Calculations on ClNPd2 in P42 (lattice fixed to that of Pd2NBr) with DFT-PBE yield an average nearest-neighbour interatomic distance of 1.997 angstrom and a mean bond length between the Cl site and its 2 nearest neighbours of 2.451 angstrom.
Calculations on ordered In0.375Ga0.5Al0.125As in Pm (+2% equibiaxial strain in (001), other strain components zero) with DFT-PBE yield an average nearest-neighbour interatomic distance of 2.555 angstrom, a d_min(In–first shell) of 2.656 angstrom and a maximum distance from In to its first-shell neighbors of 2.695 angstrom.
Calculations on AgCl6CsGaK in P42/mmc (lattice fixed to that of CsKAgInCl6) with DFT-PBEsol yield an average nearest-neighbour interatomic distance of 2.680 angstrom and a mean bond length between the Ga site and its 6 nearest neighbours of 2.425 angstrom.
With DFT-r2SCAN, we obtain for Ga2LaPt3 in P6/mmm (+3% equibiaxial strain in (0001), other strain components zero) an average nearest-neighbour interatomic distance of 2.730 angstrom, a d_min(Pt–first shell) of 2.606 angstrom and a maximum distance from Pt to its first-shell neighbors of 2.902 angstrom.
With DFT-PBE, we obtain for Ge2PbSi in P3m1 (lattice fixed to that of SnSiGe2) an average nearest-neighbour interatomic distance of 2.481 angstrom and a mean bond length between the Pb site and its 4 nearest neighbours of 2.658 angstrom.
Calculations on YScAlN3 in Cm (+3% uniaxial strain along [010], other dimensions held) with DFT-r2SCAN yield an average nearest-neighbour interatomic distance of 2.208 angstrom, a d_min(Al–first shell) of 2.086 angstrom and a maximum distance from Al to its first-shell neighbors of 2.232 angstrom.
With DFT-PBEsol, we obtain for a free-standing 2D crystal of ordered W0.5Mo0.5Se1.5Te0.5 (εxx = +1.5%, other strain components zero, x ∥ shortest lattice vector) an average nearest-neighbour interatomic distance of 2.549 angstrom, a z_max − z_min of the atomic positions of 3.526 angstrom, a d_min(Mo–first shell) of 2.515 angstrom and a maximum distance from Mo to its first-shell neighbors of 2.696 angstrom.
With DFT-PBEsol, we obtain for HfMoN2 in P-6m2 (+1.6% equibiaxial strain in (10-10), other strain components zero) an average nearest-neighbour interatomic distance of 2.202 angstrom, a d_min(Mo–first shell) of 2.164 angstrom and a maximum distance from Mo to its first-shell neighbors of 2.177 angstrom.